GeBiSbTe4, sheet, +3% uniaxial strain along a shortest lattice vector by DFT-LDA (remark: doubtful) -> ionisation energy 4.61 eV